{"formula": "PtZn2", "sg": "P-3m1", "case": "in the unit cell of PtAu2", "xc": "HSE", "N(E) within ~0.2 eV of EF [states/eV per atom]": 0.385, "mean Fermi velocity ⟨vF⟩ [10⁵ m/s]": 8.360}